Computed values

When C migration by the vacancy mechanism in AlN [P63mc] (wurtzite, on N's site, paired with a vacancy of N, charge +2) is calculated with HSE06, the migration barrier (within the (0 0 1) plane) is 3.39 eV and the top of the highest hop in which the guest moves is 2.06 eV.
We ran RPA+ on r²SCAN's orbitals on migration of the Na interstitial in yttrium trifluoride (YF3) (orthorhombic, charge state +1) (remark: this method missed its lab check) and found that its migration barrier (along [0 1 0]) is 1.26 eV.
When migration of the Te_Si–V_Si pair in silicon carbide (SiC) [P6_3mc] (4H, charge state -2) is calculated with HSE06, the migration barrier (within the (0 0 1) plane) is 4.62 eV and the top of the highest hop in which the guest moves is 2.55 eV.
We ran HSE06 on a learned potential's paths on Zn migration by the vacancy mechanism in Zn2GeSiN4 [I-4] (charge: 2, path: the easiest) and found that its migration barrier is 1.25 eV.
We ran HSE06 on a learned potential's paths on migration of the Ag vacancy in AgMg2AlS4 [I-42m] (ion charge: 1, path: the easiest) and found that its migration barrier is 1.34 eV.
We ran r²SCAN on migration of the Na_Cd–V_Cd pair in cadmium telluride (CdTe) [F-43m] (zinc-blende, charge state -3) (remark: The guest and the vacancy have formal charges of one sign, so they may repel, and be kept together only by the definition; In r2SCAN a form with the empty site further from the guest, or the host further rearranged, lies up to 0.2 eV below the lowest compact form) and found that its migration barrier (in all three dimensions) is 0.95 eV.
When migration of the N interstitial in silicon dioxide (SiO2) [P3_221] (α-quartz, charge state -1) is calculated with r²SCAN (remark: The lowest form's or the saddle's largest moves, in the smaller cell and then in HSE06, add up to over 0.8 Å, so HSE06's value is less sure), the migration barrier (in all three dimensions) is 1.46 eV.
When migration of the As interstitial in aluminum oxide (Al2O3) (corundum, charge state -1) is calculated with RPA+ on HSE06's orbitals (remark: this method missed its lab check), the migration barrier (in all three dimensions) is 1.38 eV.
When migration of the Y_Zr–V_Zr pair in zirconium dioxide (ZrO2) (monoclinic, charge state -5) is calculated with RPA+ on HSE06's orbitals (remark: The guest and the vacancy have formal charges of one sign, so they may repel, and be kept together only by the definition; this method missed its lab check), the migration barrier (along [0 0 1]) is 2.47 eV.
When migration of the Cl interstitial in stannous oxide (SnO) [P4/nmm] (tetragonal, charge state +1) is calculated with HSE06, the migration barrier (within the (0 0 1) plane) is 1.21 eV.
We ran HSE06 on migration of the Fe interstitial in hafnia (HfO2) (polar orthorhombic, charge state +3, unpaired electrons: 1) (remark: If the spin changes on the way, to 5 unpaired electrons, the barrier in r2SCAN could be as low as 2.20 eV; If the spin changes on the way, to 5 unpaired electrons, the barrier in HSE06 could be as low as 2.04 eV; If the spin changes on the way, to 3 unpaired electrons, the barrier in r2SCAN in the smaller cell could be as low as 2.30 eV; this method missed its lab check) and found that its migration barrier (along [0 0 1]) is 3.38 eV.
We ran r²SCAN on a learned potential's paths on migration of the Zn vacancy in BiZnO3 [P-1] (ion charge: 2, path: the easiest) and found that its migration barrier is 1.98 eV.
When migration of the Ge interstitial in gallium(III) nitride (GaN) [P6_3mc] (wurtzite, charge state +4) is calculated with r²SCAN (remark: In r2SCAN a form with the displaced host atom further from the guest, or the host further rearranged, lies up to 0.5 eV below the lowest compact form), the migration barrier (within the (0 0 1) plane) is 1.80 eV and the upper bound on the migration barrier (in all three dimensions) is 1.95 eV.
We ran r²SCAN+U on a learned potential's paths on migration of the Sr vacancy in SrNi(SO4)2 [R-3] (ion charge: 2, path: the easiest) and found that its migration barrier is 3.38 eV.
When migration of the Ca vacancy in quicklime (CaO) (rock-salt, charge state -2) is calculated with RPA+ on r²SCAN's orbitals (remark: not checked against measurements), the migration barrier (one hop, over the shortest distance, 3.39 Å) is 2.19 eV.
When migration of the Co interstitial in disilicon dinitride oxide (Si2N2O) (orthorhombic, charge state +1, unpaired electrons: 2) is calculated with CCSD(T) embedded in RPA+ (remark: The program warned of embedding_open_shell_cut; this method missed its lab check), the migration barrier (along [0 0 1]) is 0.39 eV.
We ran RPA+ on r²SCAN's orbitals on K migration by the interstitial mechanism in GaAs (zinc-blende, charge +1) and found that its migration barrier (in all three dimensions) is 1.32 eV.
We ran HSE06 on a learned potential's paths on migration of the O vacancy in ordered inverse spinel magnesium orthotitanate (ion charge: -2, path: the easiest) and found that its migration barrier is 0.78 eV.
We ran r²SCAN on Ru migration by the interstitial mechanism in SrTiO3 [I4/mcm] (tetragonal, charge +4, unpaired electrons: 2) (remark: The search reached its limit of time before it had tried every likely hop, so a lower path is likelier than usual; The test that the top is a first-order saddle didn't settle) and found that its migration barrier (in all three dimensions) is 0.53 eV.
We ran RPA+ on r²SCAN's orbitals on migration of the Si_Ga–V_Ga pair in gallium(III) phosphide (GaP) (zinc-blende, charge state -2) (remark: this method missed its lab check) and found that its migration barrier (in all three dimensions) is 2.57 eV.
When O migration by the vacancy mechanism in Si (diamond-cubic, on Si's site, paired with a vacancy of Si, charge -1, unpaired electrons: 1) is calculated with RPA+ on r²SCAN's orbitals (remark: The program warned of excitonic_instability at the lowest form or on the highest hop, so an electronic state may not be the lowest; In HSE06 the form with 3 unpaired electrons is 0.09 eV lower, and its own barrier is 2.28 eV; r2SCAN's gap at that k-point is only 0.46 eV in one structure, and the RPA is unsure at small gaps; The program warned of lost_moment; this method missed its lab check), the migration barrier (in all three dimensions) is 1.56 eV.
We ran RPA+ on r²SCAN's orbitals on Zn migration by the interstitial mechanism in GaSb (zinc-blende, charge 0) (remark: At the lowest form or the saddle a carrier is only weakly bound, and spreads over much of the supercell; r2SCAN's gap at that k-point is only 0.46 eV in one structure, and the RPA is unsure at small gaps; r2SCAN's own value at that k-point differs by 0.43 eV from that with the cell's usual sampling, so the defect's levels disperse or its state differs) and found that its migration barrier (in all three dimensions) is 1.44 eV.
We ran r²SCAN on a learned potential's paths on Ba migration by the interstitial mechanism in BaNb2O6 [Pbam] (charge: 2, path: the easiest) and found that its migration barrier is 2.59 eV.
We ran HSE06 on migration of the Co interstitial in yttria (Y2O3) (bixbyite, charge state +1, unpaired electrons: 2) (remark: this method missed its lab check) and found that its migration barrier (in all three dimensions) is 1.13 eV.